We ran r2SCAN+rVV10 on ordered Sn$_{0.5}$Ge$_{0.5}$S$_2$(112) (I-4) and found that its E$_{surf}$ is 0.50 J m-2.
We ran r2SCAN on the (001) surface of NaTbSi2O6 (P-1) and found that its E$_{surf}$ is 1.27 J m-2.
When Ca$_2$PtO$_4$(111) (Pbam) is calculated with r2SCAN, the E$_{surf}$ is 1.52 J m-2.
We ran r2SCAN on Na$_4$WO$_5$(01-2) (P-1) and found that its E$_{surf}$ is 0.71 J m-2.
We ran r2SCAN+rVV10 on YbPd$_3$B(110) (Pm-3m) and found that its E$_{surf}$ is 1.56 J m-2.
We ran r2SCAN+rVV10 on the (101) surface of Mg2ZnS3 (Cc) and found that its E$_{surf}$ is 0.74 J m-2.
We ran r2SCAN on the (10-14) surface of Hf2CN (R-3m) and found that its E$_{surf}$ is 1.76 J m-2.
We ran r2SCAN+rVV10 on ZrBe$_2$(10-12) (P6/mmm) and found that its E$_{surf}$ is 2.44 J m-2.
When LaPdSb$_2$(201) (P4/nmm) is calculated with r2SCAN+rVV10, the E$_{surf}$ is 1.00 J m-2.
We ran r2SCAN on the (041) surface of Mn3Al2B2 (Cmmm) and found that its E$_{surf}$ is 1.89 J m-2.
When Na$_2$SnTeO$_6$(11-3) (P2$_1$/c) is calculated with r2SCAN, the E$_{surf}$ is 1.43 J m-2.
We ran r2SCAN on Na$_2$CuO$_2$(103) (Immm) and found that its E$_{surf}$ is 0.49 J m-2.
When NbReSi(20-21) (P-62m) is calculated with r2SCAN, the E$_{surf}$ is 2.36 J m-2.
We ran r2SCAN+rVV10 on Al$_2$SiTe(101) (I-42d) (remark: may be polar) and found that its E$_{surf}$ is 0.94 J m-2.
We ran r2SCAN on CuAuSn(114) (I4/mmm) and found that its E$_{surf}$ is 0.86 J m-2.
We ran r2SCAN on Sm$_3$NS$_3$(100) (Pnma) and found that its E$_{surf}$ is 0.49 J m-2.
When B20 OsSi(210) is calculated with r2SCAN, the E$_{surf}$ is 2.52 J m-2.
We ran r2SCAN on the (010) surface of Mg4Ag2Ga5 (P2/m) and found that its E$_{surf}$ is 0.80 J m-2.
When La$_2$IrGa(100) (P2$_1$/m) is calculated with r2SCAN+rVV10, the E$_{surf}$ is 0.98 J m-2.
We ran r2SCAN+rVV10 on the (102) surface of Pt4SeS3 (P-4m2) and found that its E$_{surf}$ is 1.09 J m-2.
When C15 TaV$_2$(100) is calculated with r2SCAN, the E$_{surf}$ is 3.02 J m-2.
When As$_2$Te$_2$S(100) (C2/m) is calculated with r2SCAN+rVV10, the E$_{surf}$ is 0.22 J m-2.
We ran r2SCAN+D4 on Ag$_2$HfBr$_6$(0001) (R-3) and found that its E$_{surf}$ is 0.09 J m-2.
We ran r2SCAN+U on the (11-1) surface of ureyite (NaCrSi$_2$O$_6$) and found that its E$_{surf}$ is 1.30 J m-2.